Computed values

formula	symmetry	theory	remark	energy of mixing from SnGeS2 and SnGeSe2 in the P21/c structure [meV/atom]
Sn4Ge4SeS7	P1	HSE06	doubtful: it includes the strain energy of another functional's geometry	1.941